Simulation summary

## Ca- and Mo-codoped o-HfO2 (Pca2₁), Ca at 3.12% and Mo at 3.12% of the cation sublattice, unstressed, a single quasi-random Hf30CaMoO64 supercell, uniform P reversal in which polar and spacer layers trade places
DFT (PBEsol) results
remark: the same calculation in r2SCAN+rVV10 missed its lab check; another path to the same state is lower; real films switch at far lower fields
E_c,int from the path's maximum slope, forward direction: 12.3 MV/cm
intrinsic switching field from the maximum slope of the energy path, backward: 12.9 MV/cm

## β-Ga2O3 (C2/m), Al on Ga's site next to Zn on Ga's site, charge +1, spin 1, on the Ga site with 4 O at a mean 1.84 Å and the Ga site with 6 O at a mean 2.00 Å, about C1 symmetry, nucleus: Ga with 4 O at 1.82 to 1.92 Å, 1.92 Å from the atom with the most spin
hybrid DFT (HSE06) results
remark: the isotropic part lacks core polarization
gallium-69 hyperfine parameter along the principal axis of weakest coupling: -30.5 MHz
⁶⁹Ga principal hyperfine coupling constant (second largest in magnitude): -31.4 MHz
⁶⁹Ga principal hyperfine coupling constant (largest in magnitude): -32.4 MHz

## low-cristobalite SiO2(101) (single-silanol coverage: 4.9 nm⁻²), band of the O-H stretch of weakly hydrogen-bonded OH bonded to Si (the lower in wavenumber of 2 such; one mode per cell) at the reacting site before the step Ge-O-H* + HfCl4 → Ge-O-HfCl3* + HCl (earlier: GeCl4 binds at O-H and loses Cl as HCl, then H2O replaces the grafted group's Cl with OH, releasing HCl (three times)), cell area 1.6 nm²
r²SCAN+rVV10 results
remark: not checked against measurements
infrared intensity per cell for polarization perpendicular to the surface: 19 km/mol

## OsAl (Pm-3m), Ti migration by the vacancy mechanism, on Al's site, paired with a vacancy of Al
PBEsol on r²SCAN geometries results
remark: not checked against measurements; activation energies built on it missed their lab check
migration barrier in all three dimensions: 4.37 eV
E_saddle,max (solute hops) − E_min (solute–vacancy pair): 4.37 eV

## β-phase Ga2O3 (C2/m) doped on Ga sites to Lu/(Lu + Ga) = 1.67 at.% (6.3×10²⁰ Lu atoms/cm³), periodic array of neutral dopants, site beside 6 O, at the undoped r2SCAN lattice
DFT (r2SCAN) results
remark: not checked against measurements
average linear lattice strain if the cell were allowed to relax: 0.214 %
strain along the a lattice vector with the cell unconstrained: 0.257 %
strain along the b axis on full cell relaxation: 0.254 %
relaxed-cell strain normal to the ab plane: 0.130 %
solute lattice expansion coefficient (linear strain per solute number density): 3.37 Å^3
calculated bandgap shift caused solely by the dopants' lattice strain: -0.050 eV

## outward diffusion of O at the Si-terminated tetragonal WSi2(112) surface, 1.2 O atoms/nm², from its most stable site 2.15 to 4.3 Å deep to that up to 2.15 Å deep
BEEF-vdW on rescaled rev-vdW-DF2 geometries results
remark: not checked against measurements; not the effective barrier, as the route passes a lower minimum that would trap the atom
energy of the saddle point relative to the starting site, without zero-point energy: 0.29 eV

## non-crystalline In-Zn oxide of metal composition In:Zn = 1:2, Zn atom (neighbours O at 1.88, 1.99 and 2.00 Å; H at 1.68 Å; nearest metal Zn at 2.80 Å; 1.68 Å from the defect) at an O vacancy with two H 4.3 Å away (charge 0; as two H on metals; the missing O was bonded to 4 In; the metals nearest to the vacant site are In at 2.2 Å, In at 2.7 Å, In at 2.7 Å, In at 2.9 Å and Zn at 3.0 Å)
HSE06 ΔSCF on r²SCAN geometries results
remark: not checked against measurements; a learned potential made the glass; includes a lasting rearrangement of the glass
ΔE_B(Zn 2p) with respect to the pristine-film Zn average: -0.04 eV

## Au (No. 225), substitutional Re on the Au site at the 1/2⟨110⟩ 60° dislocation, 1/2⟨110⟩(111) slip system, dislocation line along ⟨110⟩, one defect every 8.7 Å along the dislocation
DFT (PBEsol) results
nearest-neighbor distance of Re in the bulk: 2.84 angstrom
q_Löwdin(Re), bulk: -0.26 e